## AlSi4C4N (R3m)
derived from diffusion Monte Carlo on cohesion (with LDA's fixed nodes) and from the RPA on formation and cohesion (on r2SCAN's orbitals) results
cohesive energy missed by the RPA: 0.34 eV per atom

## Ca2SBr2 (P-3m1)
derived from diffusion Monte Carlo on cohesion (with LDA's fixed nodes) and from the RPA on formation and cohesion (on r2SCAN's orbitals) results
cohesive energy missed by the RPA: 0.30 eV per atom

## rutile MgF2
derived from diffusion Monte Carlo on cohesion (with LDA's fixed nodes) and from the RPA on formation and cohesion (on r2SCAN's orbitals) results
cohesive energy missed by the RPA: 0.23 eV per atom

## CO2 (Pbcn)
derived from diffusion Monte Carlo on cohesion (with LDA's fixed nodes) and from the RPA on formation and cohesion (on r2SCAN's orbitals) results
cohesive energy missed by the RPA: 0.35 eV per atom

## Al2SiO5 (Pnnm)
derived from diffusion Monte Carlo on cohesion (with LDA's fixed nodes) and from the RPA on formation and cohesion (on r2SCAN's orbitals) results
cohesive energy missed by the RPA: 0.29 eV per atom

## Ca4P2Te (I-42d)
derived from diffusion Monte Carlo on cohesion (with LDA's fixed nodes) and from the RPA on formation and cohesion (on r2SCAN's orbitals) results
cohesive energy missed by the RPA: 0.21 eV per atom

## AlSiCN (P3m1)
derived from diffusion Monte Carlo on cohesion (with LDA's fixed nodes) and from the RPA on formation and cohesion (on r2SCAN's orbitals) results
cohesive energy missed by the RPA: 0.28 eV per atom

## AlSi2C2N (Cmc21)
derived from diffusion Monte Carlo on cohesion (with LDA's fixed nodes) and from the RPA on formation and cohesion (on r2SCAN's orbitals) results
cohesive energy missed by the RPA: 0.29 eV per atom

## orthorhombic I (Cmce)
derived from diffusion Monte Carlo on cohesion (with LDA's fixed nodes) and from the RPA on formation and cohesion (on r2SCAN's orbitals) results
cohesive energy missed by the RPA: 0.07 eV per atom

## Ca2Si (Fm-3m)
derived from diffusion Monte Carlo on cohesion (with LDA's fixed nodes) and from the RPA on formation and cohesion (on r2SCAN's orbitals) results
cohesive energy missed by the RPA: 0.22 eV per atom

## BeB12N2 (R-3m)
derived from diffusion Monte Carlo on cohesion (with LDA's fixed nodes) and from the RPA on formation and cohesion (on r2SCAN's orbitals) results
cohesive energy missed by the RPA: 0.38 eV per atom